First-principles data

1. one Cs atom on free-standing monolayer GaSe with one Se vacancy in the upper face, where it lands from above: r2SCAN+rVV10 electrons lost by Cs according to Bader charge analysis 0.87 e, m_Hirshfeld(Cs) 0.02 Bohr magnetons, total magnetic moment 1 Bohr magnetons, shortest Cs–Se distance d_min 3.82 Å, shortest Cs–Ga distance d_min 3.83 Å